Computed values

Ba₄SiGe₃ (Cm, no. 8) by DFT (r2SCAN) => Ba-site bond length averaged over the 15 nearest neighbours 3.865 Å